DFT results

With transition-state theory on r2SCAN+rVV10 (no better than guessing on published processes), we obtain for the initial uptake of tris(acetylacetonato)ruthenium with no inhibitor on amorphous MoO3 with 4.1 OH per nm² (a model of molybdenum's native oxide) versus amorphous Si3N4 with 4.3 NH2 and 4.3 NH per nm² (precursor at 10 Pa) (remark: this method missed its lab check on sticking probabilities; first steps on ideal surfaces, not a film's selectivity; one patch of a glass that a learned potential made; the limits are for a further step that takes 1 s or no time; the slab has a lower form; this approach missed its lab check on selectivity; uptake on oxidised Mo is rough) a lower bound on log10 of the oxidized Mo:Si$_3$N$_4$ uptake-rate ratio at 250 °C of 10.0 and a log10 of the oxidized-Mo/Si$_3$N$_4$ uptake rate ratio, upper limit, at 250 °C of 13.0.